Calculated properties

When Sc2MgZrN [No. 123] is calculated with DFT-r2SCAN, the mean interband ε″ (800–2500 nm) is 20.
When In4Te3 [Pnnm] is calculated with r²SCAN+rVV10, the electron effective mass along the a axis is 0.18 m₀, the electron effective mass along the b axis is 0.20 m₀ and the electron m* (∥ c) is 0.20 m₀.